formula; space group; case; method; remark; directional harmonic mean hole mass ⟨1/m_h*⟩⁻¹ [m0]
SnSi₂O₆; C222, No. 21; biaxially strained by +2.4% in the (001) plane, cell otherwise fixed; r2SCAN meta-GGA; doubtful; 3.663